First-principles data

We ran RPBE on rescaled r2SCAN geometries on an additional O atom in a-Zr41Si11N48 (individual cell, highest-lying saddle on the easiest path for long-range transport, Zr at 2.01, 2.04, 2.14 Å, zero-point vibrational energy omitted) (remark: not checked against measurements; for H in metallic glasses such barriers are mostly above the measured ones; a learned potential made the glass) and found that its overall activation barrier per atom for permeation from triplet O2 in the gas phase is -1.77 eV.
We ran RPBE on rescaled r2SCAN geometries on an additional O atom in a-Ni55W45 (in one cell, at the highest saddle of the easiest endless path, with nearby atoms W 1.99, W 2.00, W 2.03, Ni 2.28, W 2.39 Å away, without zero-point energy) (remark: not checked against measurements; for H in metallic glasses such barriers are mostly above the measured ones; a learned potential made the glass) and found that its overall activation barrier per atom for permeation from triplet O2 in the gas phase is 0.01 eV and its diffusion barrier is 1.76 eV.
We ran RPBE on rescaled r2SCAN geometries on an additional Cl atom in a-Mo2C (mean across simulation boxes, uncorrected for zero-point motion) (remark: not checked against measurements; an unconverged hop may be higher; for H in metallic glasses such barriers are mostly above the measured ones; a learned potential made the glass) and found that its per-atom activation energy of the permeation coefficient with Cl2 gas as the reference state is 4.56 eV.
When an extra F atom in amorphous Ta50N32O18 (in one cell, at the highest saddle of the easiest endless path, with nearby atoms Ta 2.00, Ta 2.12, Ta 2.19 Å away, without zero-point energy) is calculated with RPBE on rescaled r2SCAN geometries (remark: not checked against measurements; a cell of the glass isn't fully settled; the settled glass's own saddles weren't calculated, which makes the barrier unsure; for H in metallic glasses such barriers are mostly above the measured ones; a learned potential made the glass), the per-atom activation energy of the permeation coefficient with F2 gas as the reference state is -1.29 eV and the diffusion barrier is 2.76 eV.
We ran PBEsol on rescaled r2SCAN geometries on an additional O atom in a-Ta39Al14N47 (one cell, highest-energy saddle of the lowest-barrier percolating path, nearby atoms: Ta 2.01 Å, Ta 2.04 Å, Al 2.19 Å, ZPE omitted) (remark: not checked against measurements; an unconverged hop may be higher; for H in metallic glasses such barriers are mostly above the measured ones; a learned potential made the glass) and found that its overall activation barrier per atom for permeation from triplet O2 in the gas phase is -2.50 eV.
When an extra C atom in amorphous Ti42C17N41 (in one cell, at the highest saddle of the easiest endless path, with nearby atoms N 2.03, Ti 2.05, Ti 2.08, Ti 2.10, Ti 2.21, N 2.27, Ti 2.30 Å away, without zero-point energy) is calculated with RPBE on rescaled r2SCAN geometries (remark: not checked against measurements; an unconverged hop may be higher; exchange with the host's own atoms wasn't searched, and may be easier; for H in metallic glasses such barriers are mostly above the measured ones; a learned potential made the glass), the solution energy plus diffusion barrier per atom, from diamond is 3.23 eV.